Calculated properties

* Zn₂SrAs₂ in P-3m1, #164, C_As center: r²SCAN with HSE06 band edges (0/1-) acceptor level above the valence band 0.01 eV, (0/1-) acceptor level below the conduction band 1.13 eV